| compound | space group | theory | Re(ε) at 633 nm | imaginary permittivity ε″ at 633 nm |
|---|---|---|---|---|
| Fe-Ni-Ga compound Fe2Ni9Ga | P4/mmm, no. 123 | DFT (r2SCAN) | -15 | 31 |
| Ba2Rh2Ir3B4 | Fmmm | DFT (r2SCAN) | 3.1 | 16 |
| Mn-Ni compound MnNi3 | P63/mmc, no. 194 | DFT (r2SCAN) | -2.1 | 25 |
| La-Mg-Sn compound La2MgSn9 | P4/mmm, no. 123 | DFT (r2SCAN) | -25 | 22 |